First-principles data

According to LAK ΔSCF on r2SCAN geometries, a Zn atom (with a share of the trapped electrons; neighbours O at 1.98, 2.00 and 2.00 Å; nearest metal Zn at 2.58 Å; 1.64 Å from the defect) at an O vacancy (charge 0; the missing O was bonded to 4 Zn; nearest metals Zn at 1.6 Å, Zn at 1.6 Å, Zn at 1.7 Å, Zn at 2.1 Å and Ga at 3.5 Å) in amorphous indium gallium zinc oxide with an atomic ratio of In:Ga:Zn = 5:1:6 (remark: not checked against measurements; a learned potential made the glass) has a ΔE_B(Zn 2p) with respect to the pristine-film Zn average of -0.04 eV.